Compound & Space group & System & Method & Remark & Result \\
\hline
a-Si$_3$N$_4$ with coverages of 4.3 nm⁻² for F and 4.3 nm⁻² for NH & - & etch step (*N)3SiF + F2(g) → (*N)2SiF2 + *NF (F2 breaking the Si-N back bond), 1.16 nm² slab cell, reaction at the Si with starting bonds of 1.58 Å to F and 1.73, 1.77 and 1.80 Å to N, of which the 1.80 Å one is cleaved & r2SCAN+rVV10 & its edge-sharing tetrahedra may be unusually reactive; one patch of a glass that a learned potential made; one site of one small amorphous model; the surface is metastable, as it has a lower form & ZPE correction to the reaction energy (separated reactants → product) 0.07 eV \\
amorphous InGaZnO4 of low density (5.53 g/cm³) & - & In atom (bonded to 5 O; to 6 O without the defect; 2.45 Å from the defect) at an O vacancy holding one H (charge +1; as H on metal; the missing O was bonded to 3 In and 1 Zn; nearest metals In at 1.8 Å, In at 2.5 Å, In at 2.8 Å, In at 2.9 Å and Zn at 3.0 Å) & r²SCAN & not checked against measurements; a learned potential made the glass; without the cell's charged background, about 0.2 eV higher per unit of positive charge; with the core hole its sign may differ & In 1s binding energy shift without final-state effects, relative to the In average in the defect-free film -0.08 eV; In 1s binding energy shift in the initial-state approximation, relative to the same atom without the defect 0.29 eV \\
CH$_3$CH$_2$OH* + F* → CH$_3$CH$_2$O* + HF* on Mo(110) predosed to 10.7 F per nm² & - & surface cell area 1.12 nm² & optB88-vdW//rev-vdW-DF2 & not checked against measurements; the layer rearranges into a higher form than its reference, and a lower one may exist; an adsorbed state may be short-lived; the layer has a lower arrangement that the search missed & reaction energy for separately adsorbed reactants and products 0.12 eV \\
a-HfO$_2$ with an OH site density of 6.7 sites/nm² & - & reaction [C5H7O2]* + Ru(tmm)(CO)3 → [C5H7O2]Ru(tmm)(CO)2* + CO (Ru(tmm)(CO)3 = tricarbonyl(trimethylenemethane)ruthenium) at a full inhibitor layer of acetylacetone (enol) (bound by Hacac + OH* → C5H7O2* + H2O; 3.3 per nm²), less one molecule per cell,, lateral cell area 1.19 nm², under 10 Pa of gas & transition-state theory on r2SCAN+rVV10 & not checked against measurements; an unconfirmed saddle; one patch of a glass that a learned potential made; with estimated vibrations & Arrhenius activation energy of the reaction from the adsorbed state at 250 °C 2.13 eV; log10 of the first-order pre-exponential factor for reaction of the adsorbed species in s⁻¹ at 250 °C 13.2; decadic logarithm of the rate coefficient in s⁻¹ for reaction out of the adsorbed state at 250 °C -7.4; log10 of the back-reaction rate constant in s⁻¹ at 250 °C 4.9; log10 of the reactive sticking coefficient at 250 °C -21.0 \\
bare Cu2O(111) & - & ordered monolayer of the phosphonic acid C4H11O3P (R-PO(OH)2 → RPO3H* + H*, R = butyl, H* on a surface anion) & rev-vdW-DF2 & not checked against measurements; a non-stoichiometric surface may be more stable; a small difference, which magnifies errors; at one density or more, not every molecule is bonded to the surface; at one density or more, protons moved, so the layer isn't quite the equation's product; at one density or more, includes a rearrangement of the surface & differential reaction energy per molecule from 3.23 to 4.84 molecules/nm² (negative = favorable) -1.7 eV \\
the aqueous cleavage of the Si-P bond of SiH2(OH)-PH2 (a cluster model of phosphorus-doped silicon) by water & - & 3 further explicit waters, in pure water, associative path & r2SCAN-D4/SMD//B3LYP-D4 & this method missed its lab check & relative Gibbs energy of the pre-reactive complex (25 °C, separated reactants as zero) 13.8 kJ/mol; ΔG‡(TS1) relative to separated reactants (Si–O formation + 3 H transfers, 25 °C) 77.1 kJ/mol; ΔG(separated reactants → intermediate adduct) at 25 °C 70.7 kJ/mol; G$_{rel}$ of the second TS (Si–P bond rupture with 3 H transfers, 25 °C, isolated reactants = 0) 82.8 kJ/mol; Gibbs free energy of the product complex relative to the separated reactants at 25 °C -62.7 kJ/mol \\
diamond cubic silicon & - & selenium–vacancy pair, N↑ − N↓ equivalent to 1 μB at q = +1 and 2 μB at q = 0 & HISS & the spin is unsure; the carrier changes its orbital on the way; such barriers missed their lab check, and real ones can be far lower & Marcus electron-capture barrier, q = +1 0.21 eV; hole capture barrier from Marcus theory (initial charge state 0) 0.25 eV \\
a-SiO$_2$ with an OH site density of 4.1 sites/nm² & - & (cyclopentadienyl)tris(dimethylamido)hafnium adsorbed on a full inhibitor layer of trimethoxy(propyl)silane (bound by Si(nPr)(OMe)3 + H* → SiC5H13O2* + CH4O; 2.8 per nm²), 1.45 nm² supercell & ωB97M-V//r2SCAN+rVV10 & not checked against measurements; one patch of a glass that a learned potential made; the slab has a lower form & non-dissociative adsorption energy (negative if bound) -0.80 eV \\
a-Ta$_2$O$_5$ with an OH site density of 4.7 sites/nm² & - & reaction HfCp(OMe)3 → HfC8H14O3(H)* (in which the surface's O-H bond parts, with what it took from the surface in brackets; HfCp(OMe)3 = (cyclopentadienyl)trimethoxohafnium), 1.27 nm² supercell & rev-vdW-DF2//r2SCAN+rVV10 & r2SCAN+rVV10 missed its lab check on barriers; from a constrained structure, not a true saddle; one patch of a glass that a learned potential made; the slab has a lower form & apparent activation energy relative to the separated reactants -1.85 eV \\
wurtzite ZnS & - & stress-free & DFT-LDA & not checked against measurements & kt2 (electromechanical coupling) 0.3 % \\
dissociative electron attachment to gas-phase SbH$_2$(SH) producing SbH$_2$⁻ and SH & - & - & CCSD(T)//ωB97X-D3(BJ) & not checked against measurements & 0 K thermochemical limit for the reaction 1.13 eV \\
Y$_3$Ag$_3$Ga$_8$ & #71 & crystal structure from r²SCAN, cell edges a, b, c in order of increasing length & r2SCAN with spin–orbit coupling + Boltzmann transport with a constant mean free path & the same calculation in r2SCAN missed its lab check & ordinary Hall coefficient R$_0$ at 295 K in a weak field parallel to a (negative for electron-like carriers) -20.2 ×10⁻¹⁰ m³/C; ordinary R$_H$ at 295 K (H ∥ b, low-field limit, negative if electron-like) -10.0 ×10⁻¹⁰ m³/C; ordinary Hall resistivity per unit field ρ$_H$/B at 295 K for weak B along c (negative for electron-like conduction) -8.91 ×10⁻¹⁰ m³/C; low-field ordinary Hall constant at 295 K, averaged over field directions (positive if hole-like) -13.0 ×10⁻¹⁰ m³/C \\
a Si dangling bond (backed by two C and one N) near the interface of nitrided SiO2 on 4H-SiC(11-20) & - & 0.6 Å into the 4H-SiC from interface 1, total charge 0, reaction: Si• + HCl → Si-Cl + H & RPBE & one path at one site in one model; the start is hardly a minimum; the reactants have a lower arrangement; not checked against measurements & activation barrier in the forward direction 0.01 eV \\
amorphous In-Ga-Zn-O (In:Ga:Zn = 2:2:1) & - & O atom (neighbours Ga at 1.81 Å (which has 4 O), In at 2.01 Å (5 O), Zn at 2.07 Å (4 O)), quenched structure 4, no defects & HSE06 ΔSCF on r2SCAN geometries & not checked against measurements; a learned potential made the glass & XPS chemical shift ΔE$_b$ of the O 1s level relative to its mean in the defect-free film -0.10 eV \\
Ag impurity at the (10$\bar{1}$2) symmetric tilt boundary with [1$\bar{2}$10] tilt axis in hexagonal close-packed Ru & - & solute swapped for a Ru atom 3.4 Å from the plane of the boundary, one per 0.69 nm² of boundary area & r²SCAN & this method missed its lab check & energy change on moving the solute from a substitutional site in bulk Ru to the segregation site -0.25 eV \\
BN & F-43m & Si on B's site next to a vacancy of B, charge -1, Cs symmetry, atom: the defect's Si, with 4 N as neighbours & r²SCAN & a nearby empty level may soften the modes too much & largest eigenvalue of the on-site force-constant matrix (all other atoms held fixed) 60.4 eV/Å²; middle eigenvalue of the on-site force-constant matrix with all other atoms held fixed 47.0 eV/Å²; smallest eigenvalue of the on-site force-constant matrix with all other atoms held fixed 36.6 eV/Å² \\